## C1 Ge3 (space group R-3m)
BEEF-vdW results
ΔHf: 0.56 eV atom⁻¹

## C4 Si3 Ti1 (space group Cm)
optB88-vdW results
remark: doubtful: it includes the strain energy of another functional's geometry
ΔHf: -0.19 eV atom⁻¹

## ordered Sc2Se1.75S1.25 (space group C2)
DFT (LDA) results
remark: doubtful: it includes the strain energy of another functional's geometry
ΔHf: -1.95 eV atom⁻¹

## Ba2 Cl2 Mg1 S2 (space group I4/mmm)
DFT-r2SCAN results
ΔHf: -2.38 eV atom⁻¹

## S3 Sn1 Te1 Zr1 (space group P3m1)
DFT (LDA) results
ΔHf: -0.89 eV atom⁻¹

## Al4 As3 B1 Sb2 (space group R3m)
DFT-r2SCAN results
ΔHf: -0.16 eV atom⁻¹

## Ni3 Pt1 Sr2 (space group R-3m)
DFT-PBEsol results
ΔHf: -0.24 eV atom⁻¹

## Be2 Bi3 Sb1 Si2 (space group C2)
DFT-HSE06 results
ΔHf: 0.21 eV atom⁻¹

## ordered ZnS0.5Se0.5 (space group I-42d)
DFT-r2SCAN results
ΔHf: -0.92 eV atom⁻¹

## Br4 Cl2 Hf1 Tl2 (space group C2/m)
DFT-PBEsol results
ΔHf: -1.39 eV atom⁻¹

## In1 Pd2 W1 (space group P4/mmm)
DFT-HSE06 results
ΔHf: -0.16 eV atom⁻¹

## KLi2Sb (space group R3m)
PBEsol+D3(BJ)+SOC results
remark: doubtful: it includes the strain energy of another functional's geometry
ΔHf: -0.52 eV atom⁻¹